When a pair made of a substitutional magnesium impurity at the indium site and the indium vacancy in c-indium sesquioxide (energetically preferred configuration in each charge state) is calculated with HSE06 (remark: not checked against measurements), the defect relaxation volume for q = 0 is 0.8 Å³.
We ran PBEsol on r2SCAN geometries on potassium at an interstitial site in tungsten mononitride in Pm-3m (remark: not checked against measurements) and found that its K defect formation energy (reference: elemental bulk K) is 5.71 eV.
When the transition state of the gas-phase protolysis Hf(CH3O)4 + CH3SH → Hf(CH3O)3(CH3S) + CH3OH (singlet path) is calculated with ωB97X-D3(BJ), the interatomic distance R(H-O) of the incipient bond is 1.24 angstrom and the Mayer bond order of the developing hydrogen–oxygen bond is 0.37.
When a single In atom adsorbed at the B step edge (triangular microfacet) of Hf(0001) is calculated with transition-state theory on RPBE with PBEsol's prefactor (remark: the same calculation in r2SCAN+rVV10 missed its lab check on barriers), the terrace site-to-site jump frequency per path at 25 °C is 2e+09 s⁻¹, the terrace site-to-site jump frequency per path at 100 °C is 8.2e+09 s⁻¹, the terrace site-to-site jump frequency per path at 250 °C is 4.2e+10 s⁻¹ and the terrace site-to-site jump frequency per path at 400 °C is 1e+11 s⁻¹.
When the reaction Si-N + CH3OH → Si-OCH3 + H-N of one molecule with one Si-N bond in amorphous SiOCN containing 11 atomic percent hydrogen (modeled as Si40O40N18C10H14) (unreacted molecule adjacent to a typical bond of 1.74 Å, Si bonded to 2 O and 2 N, leaving N to 3 Si at 107° and 124° to it) is calculated with r2SCAN+rVV10 (remark: the glass is a bond-switching model), the net charge on the attacked Si by Bader partitioning is 3.17 e, the partial charge (Bader) on the leaving N is -2.32 e, the Bader charge of the oxygen from the molecule is -1.19 e and the transferred-H Bader charge is 0.63 e.
We ran LAK on r2SCAN geometries on an O atom (bonded to 2 Ga and 1 Zn at 1.85 to 2.05 Å) in amorphous Ga-Zn mixed oxide with a molar Ga-to-Zn ratio of 5:1 (quenched, defect-free, sample ID 6) (remark: such values missed their lab check; a learned potential made the glass) and found that its ¹⁷O quadrupole coupling C_Q (eQV_zz/h) is 4.86 MHz.
We ran GGA-PBEsol on polar orthorhombic (Pca21) ZrO2 with V on 3.12% of the cation sites and N on 1.56% of the anion sites (no applied stress, random alloy modelled by one Zr31VO63N SQS, single-domain, axis convention: 1 the longest axis, 3 parallel to P on the fluorite-referenced branch) (remark: not checked against measurements) and found that its C44 is 78 GPa, its C55 is 76 GPa and its C66 is 114 GPa.
We ran RPBE-D3//r2SCAN+rVV10 on CF3 adsorbate on a hydroxylated TiO2(001) anatase surface with a terminal OH coverage of 4.7 per nm² (coverage 0.78 × 10¹⁴ cm⁻², molecular state) (remark: not checked against measurements; a self-trapped state could be lower; the gap nearly closes, so it's sensitive to the cell and method; the real surface's reconstruction is left out; at best metastable, as a reacted form is lower in r2SCAN+rVV10; a bond of the surface opens) and found that its adsorption energy E_ads (negative = exothermic) is -1.79 eV.
We ran r2SCAN+rVV10 on a surface Ag atom (bonded to 9 Ag, and to O of the adsorbate; level with the adsorbate-free surface's top heavy atom; one of 3 alike) beside the adsorbed product of the step H2O → OH* + H* (H2O dissociates at a bond to H) on clean Ag(111) (coverage 0.87 × 10¹⁴ cm⁻²) (remark: the product may have lower forms) and found that its shortest Ag-Ag bond distance is 2.79 angstrom, its Ag-Ag bond length (max) is 3.10 angstrom and its d(Ag–O_ads) is 2.26 angstrom.
We ran binary-encounter-Bethe (BEB) theory on G0W0 levels//ωB97X-D3(BJ) on gaseous RuBr2 (name: ruthenium dibromide) (remark: not checked against measurements) and found that its total ionisation cross section σ_ion for 70 eV electrons is 14.2 Å², its total ionisation cross section σ_ion for 100 eV electrons is 13.4 Å², its total ionisation cross section σ_ion for 200 eV electrons is 10.3 Å², its total ionisation cross section σ_ion for 500 eV electrons is 5.95 Å² and its total ionisation cross section σ_ion for 1000 eV electrons is 3.58 Å².
When a pair made of a substitutional chlorine impurity at the oxygen site and a substitutional yttrium impurity at the zirconium site in m-zirconium oxide (-1 charge state, spin-1/2, at the O site with 3 Zr neighbors at an average distance of 2.09 Å, near-C1 symmetry) is calculated with DD-PBE0 on HSE06 geometries, the total net spin on chlorine atoms is 0.01 electrons, the total net spin on oxygen atoms is 0.28 electrons, the total net spin on yttrium atoms is 0.00 electrons and the total net spin on zirconium atoms is 0.70 electrons.
When a pair made of a carbon antisite on the silicon site and a substitutional nitrogen impurity at the carbon site in 4H-silicon carbide in P63mc (4H polytype, charge 0, Cs symmetry, local vibrational mode: the 2nd highest of 3, mostly of atoms other than the defect's C and N, in a phonon gap) is calculated with PBEsol at r2SCAN's lattice (remark: its lab check passed, but had no case like this), the harmonic frequency is 698 cm-1.
We ran r2SCAN+rVV10 on rev-vdW-DF2 geometries on an ordered monolayer of the thiol C10H5F17S (R-SH → RS* + ½ H2, R = 1H,1H,2H,2H-perfluorodecyl) on clean TiC(100) surface (2-molecule cell, 3.57 molecules/nm²) (remark: not checked against measurements) and found that its ΔE_rxn per molecule (vs uncoated surface + gas, negative if favourable) is -1.62 eV and its bare-surface work function Φ0 is 4.53 eV.
When V_C near the interface of SiO2 on polar 4H-SiC surfaces (interface model 3) (0.7 Å into the 4H-SiC from interface 2, the C face, (000-1), of 4H-SiC against SiO2, at a site bonded to 4 Si, Fermi level at the VBM of 4H-SiC, against graphite) is calculated with HSE06 (remark: one site in one model; not checked against measurements), the E^f (q = +1) is 2.81 eV, the E^f (q = -1) is 7.40 eV and the E^f (q = -2) is 10.43 eV.
When the reaction Hf* + DME(g) → Hf(DME)* (DME = 1,2-dimethoxyethane) at a top Hf atom (originally bonded to 6 F) on HfF4(100) (1.52 nm² cell) is calculated with HSE06-D3(BJ)//r2SCAN+rVV10 (remark: not checked against measurements), the reaction energy ΔE for taking up the ligand is -1.63 eV.
When the reaction Ta(NMe2)5 → Ta(NMe2)4* + NMe2* (dissociative adsorption) on bare HfO2(-111) slab of the monoclinic polymorph (1.31 nm² simulation cell) is calculated with r2SCAN+rVV10 (remark: not checked against measurements), the binding energy before reaction (negative if bound) is -2.30 eV, the reaction energy ΔE, separated reactants → product is -2.17 eV and the reaction energy at the most stable site found, from separated reactants to product is -3.57 eV.
When the etch step (*O)SiF3 + HF(g) → *OH + SiF4(g) (HF breaking the last Si-O back bond; once the site has reacted with 3 HF) on clean α-quartz SiO2(0001) with siloxane-bridge termination (lateral cell size: 1.44 nm²) is calculated with RPBE//r2SCAN+rVV10 (remark: not checked against measurements), the binding energy of the reactant to the surface (negative if bound) is 0.09 eV, the relative energy of the separated products (separated reactants = 0) is -0.56 eV, the E(separated products) − E(separated reactants) at the best site found is -0.59 eV, the ΔE_rxn from isolated reactants to adsorbed products (before desorption) is -0.45 eV and the desorption energy of the gas-phase product is -0.11 eV.
We ran PBEsol ΔSCF on r2SCAN+rVV10 geometries on a C atom (bonded to 3 H and N; C-N 1.47 Å; one of 4 alike) of intact adsorbed Sn(NMe2)4 on bare Al(111) (coverage 0.91 per nm²) (remark: not checked against measurements; partly dissociated, with a bond stretched by over 18%; at best metastable, as a reacted form is lower) and found that its Fermi-referenced carbon 1s binding energy plus the adsorbate-free surface's work function, minus the 1s binding energy of carbon bonded to 3 H and N in gaseous Sn(NMe2)4 is -1.49 eV.
When Ti diffusion along the Σ13 (31-40)[0001] symmetric tilt grain boundary in hcp Ru is calculated with RPBE (remark: the same calculation in r2SCAN missed its lab check), the relative energy of substitutional Ti, referenced to the most stable Ti state there is 0.00 eV, the energy of the Ti_Ru–V_Ru pair relative to the most stable Ti state there is 1.42 eV and the relative energy of the Ti interstitial or interstitialcy, referenced to the most stable Ti state there is 1.97 eV.
When a freestanding (100) thin film (t = 2.98 nm) of zirconium mononitride in Fm-3m (13 atomic layers thick, [001] transport direction, T = 300 K) is calculated with PBEsol on rescaled r2SCAN geometries (remark: not checked against measurements), the ballistic electrical conductance per unit transverse length is 37.2 G₀/nm, the ballistic conductance per unit cross-sectional area is 0.974 ×10¹⁵ S/m², the (G_bal/A)/(G_bal/A)_bulk is 0.920 and the relative conductivity σ/σ_bulk (constant-τ approximation, same τ for both) is 0.841.
When CH4 on chlorinated α-Al2O3(0001) whose surface carries 5.1 terminal Cl and 5.1 bridging OH groups per square nanometre (coverage 0.73 × 10¹⁴ cm⁻², molecular state) is calculated with HSE06-D3//r2SCAN+rVV10 (remark: not checked against measurements), the adsorption energy E_ads (negative = exothermic) is -0.11 eV.
When hydrogen at an interstitial site in zircon (ZrSiO4) (C1-symmetric defect with net charge +1) is calculated with PBEsol at r2SCAN's lattice, the hydrogen–oxygen bond distance in the defect center is 1.025 angstrom and the H···A distance (A = nearest acceptor faced by the defect H, here O) is 1.756 angstrom.
When cadmium diffusing by the vacancy mechanism in tungsten in Im-3m (occupying the W lattice site, associated with a missing W atom) is calculated with optB86b-vdW on r2SCAN geometries (remark: the same calculation in r2SCAN missed its lab check on differences between solutes), the activation energy for diffusion including vacancy formation, thermal equilibrium vacancies is 4.56 eV and the activation energy of diffusion at a fixed vacancy concentration is 1.29 eV.
We ran PBEsol at r2SCAN's lattice on a pair made of a substitutional boron atom and a substitutional germanium atom in carbon in Fd-3m (0 charge state, C_3v configuration) and found that its average distance between the defect B atom and 3 neighboring C atoms is 1.537 angstrom.
When the reaction HfCpCl3* + Si* → HfCpCl2* + SiCl* on Si-terminated HfSi(210) (axes b < c < a) is calculated with optB88-vdW//rev-vdW-DF2 (remark: this method puts whole depositions too far uphill), the ΔE_rxn (species adsorbed separately) is 0.11 eV.
When a Si vacancy near the interface of nitrided SiO2 on Si0.75Ge0.25(110) strained to Si (8.5 Å into the Si0.75Ge0.25 from interface 1, at a site bonded to 3 Ge + 1 Si) is calculated with HSE06 (remark: one site in one model; this method missed its lab check), the 29Si isotropic hyperfine interaction at the main spin-bearing atom, charge state +1 is -318.3 MHz.
We ran PBEsol with a finer k-mesh on r2SCAN+rVV10 geometries on the short-circuited Pt/BaTiO3/Pt heterostructure (tetragonal P4mm film, all layers (001)-oriented) (BaO-terminated film of 17 cation planes under -3% biaxial strain, fcc Pt electrodes coherently strained to the film, sharp interfaces, monodomain) (remark: the same calculation in HSE06 missed its lab check) and found that its electron Schottky barrier height with polarization pointing away from the interface is 0.35 eV, its electron barrier Φe at the interface with positive bound polarization charge is 0.68 eV, its p-type Schottky barrier with polarisation pointing away from the interface is 1.54 eV and its hole Schottky barrier height with polarization pointing toward the interface is 1.21 eV.
We ran PBEsol on HSE06 geometries on an O vacancy with added H (charge +3; 2.4 Å into the amorphous InGaZnO4 from the interface; nearest its centre are H at 0.0 Å, O at 1.0 Å and O at 1.9 Å) in a stack of amorphous SiO2 on an amorphous InGaZnO4 substrate (structural model 2) (remark: atoms' shifts narrowly missed their lab check; one small model of the interface; includes a wider rearrangement of the stack; an unsure alignment; atoms move off their sites; the passivant doesn't stay bonded at the defect) and found that its defect-induced ΔEB(O 1s) (initial state, one atom 3.4 Å from the defect center, 3rd highest of 3 distinct values there) is 0.35 eV, its initial-state ΔBE(O 1s) due to the defect (single atom, 2nd highest ΔBE of 3 site types 3.4 Å from defect center) is 1.33 eV, its initial-state ΔBE(O 1s) due to the defect (single atom, highest ΔBE of 3 site types 3.4 Å from defect center) is 1.39 eV and its initial-state contribution to the defect-induced O 1s binding-energy shift of an atom 3.5 Å from the defect's center is 0.64 eV.
We ran transition-state theory on r2SCAN+rVV10 with PBEsol's prefactor on Au/Ti(0001) (single adatom, 1.5% biaxial compression) (remark: not checked against measurements; only a scale, as the barrier is under 3 kT) and found that its hopping rate per path in the easiest direction at 25 °C is 8.7e+10 s⁻¹, its hopping rate per path in the easiest direction at 100 °C is 1.6e+11 s⁻¹, its hopping rate per path in the easiest direction at 250 °C is 3e+11 s⁻¹ and its hopping rate per path in the easiest direction at 400 °C is 4.4e+11 s⁻¹.
We ran DD-PBE0 on HSE06 geometries on a pair made of a substitutional boron impurity at the aluminum site and hydrogen at an interstitial site in aluminum nitride (charge 0, spin 1/2, about Cs symmetry, nucleus: Al with 4 N at 1.88 to 1.92 Å and 1 B at 2.46 Å, 2.46 Å from the atom with the most spin, mean of 2 alike) (remark: this charge is never the stable one) and found that its quadrupole coupling constant CQ(²⁷Al) is -2.21 MHz and its atomic spin population (Voronoi partitioning) is 0.059 electrons.
We ran r²SCAN on an In atom (neighbours O at 2.02, 2.06, 2.07 and 2.08 Å; nearest metal Ga at 3.32 Å) in amorphous InGaZnO_x (In/Ga/Zn molar ratio 1/4/1) (quenched, defect-free, sample ID 6) (remark: not checked against measurements; a learned potential made the glass) and found that its In 1s binding energy shift in the initial-state approximation, relative to the In mean in the pristine film is 0.20 eV.
We ran r2SCAN on HSE06 geometries on a pair made of a substitutional aluminum atom and a substitutional nitrogen atom in germanium (at the measured lattice, charge -1, spin 1/2, about Cs symmetry, nucleus: Al with 1 N at 1.90 Å and 3 Ge at 2.49 to 2.54 Å, part of the defect, 3.61 Å from the atom with the most spin) (remark: this charge is never the stable one; the isotropic part lacks core polarization) and found that its ²⁷Al isotropic hyperfine coupling constant is -5.04 MHz and its axial part b of the aluminum-27 hyperfine interaction (A∥ = A_iso + 2b) is 0.77 MHz.